Simulation summary

detailed balance with unit sticking on optB88-vdW//rev-vdW-DF2 gives a Ni(CH$_{2}$CHCH$_{2}$)$_{2}$ surface species on NiSi(010) with Ni and Si in the outermost layer (axis lengths b < a < c) (remark: the same calculation in rev-vdW-DF2 missed its lab check on binding energies; some starts fell apart, so it may be short-lived) a log10 of the desorption rate constant in s⁻¹ (200 °C) of -16.3, a log10 of the desorption rate constant in s⁻¹ (300 °C) of -10.1 and a log10 of the desorption rate constant in s⁻¹ (400 °C) of -5.8.